First-principles data

6-atom Ir cluster on α-cristobalite SiO₂(101) with 4.9 Cl per 100 Å², minimum-energy configuration found, non-reacted with the surface | r2SCAN+rVV10 (remark: this method missed its lab check; may include a change of the surface itself; rests on an intact structure that is metastable against reacting with the surface) | energy to detach one atom as an isolated adatom: 2.88 eV
low-density amorphous InGaZnO₄ (4.75 g/cm³), Zn atom (neighbours O at 1.92, 1.97 and 2.01 Å; nearest metal In at 2.77 Å; 5.1 Å from the defect) at an O vacancy (charge +1; the missing O was bonded to 2 In, 1 Ga and 1 Zn; nearest metals Ga at 1.9 Å, Zn at 2.4 Å, In at 2.7 Å, In at 2.8 Å and Zn at 3.4 Å) | LAK on r2SCAN geometries (remark: not checked against measurements; a learned potential made the glass; the isotropic part lacks core polarization; this form is never the stable one in HSE06) | isotropic ⁶⁷Zn hyperfine coupling: 243 MHz | principal ⁶⁷Zn hyperfine value (smallest in size): 231 MHz | principal ⁶⁷Zn hyperfine value (middle in size): 235 MHz | principal ⁶⁷Zn hyperfine value (largest in size): 265 MHz
clean (0001) surface of ruthenium, reaction SiH4 → SiH3* + H*, 10 Pa gas pressure, 1.01 nm² cell | transition-state theory on r2SCAN+rVV10 (remark: this method missed its lab check on sticking probabilities; a lower, reacted state exists; an upper limit; no saddle was found; other bonds change too) | log10 of the net rate per site in s⁻¹, ignoring competing reactions (150 °C): 4.7 | log10 of the net rate per site in s⁻¹, ignoring competing reactions (250 °C): 4.6 | log10 of the net rate per site in s⁻¹, ignoring competing reactions (350 °C): 4.6 | log10 of the net rate per site in s⁻¹, ignoring competing reactions (450 °C): 4.5
monoclinic HfO2 (P21/c), Ir on Hf's site, net spin 1 μB at charge -4 and 0 μB at charge -5, in a metastable form at charge -4 | DD-r2SCAN (remark: it has rearranged away from the named sites; one charge is never the lowest (negative U); an unsure charge correction; the host also self-traps holes; such values missed their lab check) | emission width at 0 K (hole capture at charge -5): 0.49 eV
TiN(111)/o-Hf₀.₅Zr₀.₅O₂/TiN(111) heterostructure with extra O at an areal density of 5.6 nm⁻², O atom (bonded to 2 Hf at 2.11 to 2.27 Å and 2 Zr at 2.19 to 2.23 Å; 2.6 Å from the defect's centre; 4.1 Å into the orthorhombic Hf0.5Zr0.5O2 from the electrode's outer plane that the polarization points away from) at interstitial H (2.2 Å into the orthorhombic Hf0.5Zr0.5O2 from the electrode's outer plane that the polarization points away from) in a stack | r²SCAN (remark: one small model of the interface; the oxide has a head-to-head domain wall) | Bader charge of O (ground state): -1.37 e | gain of electrons on the atom with a core hole (in the bands within about 1 eV of the Fermi level): 0.00
Ta(NMe2)5 adsorbed on Si(110), with one H on each top Si atom, molecular adsorption, coverage 0.80 nm⁻² | r2SCAN+rVV10 (remark: not checked against measurements) | adsorption energy (negative if bound): -0.65 eV
free-standing (110) slab of polar orthorhombic (Pca21) ZrO₂ with 8 cation layers, polar c axis, 1 O adsorbed as peroxide per 37 Å² cell on each surface | one-shot HSE06 on r2SCAN+rVV10 orbitals and geometries (remark: not checked against measurements; the k-mesh can miss a band edge) | ionisation energy (mean of both faces): 7.00 eV | electron affinity (mean of both faces): 2.01 eV | computed band gap (counting any surface states): 4.99 eV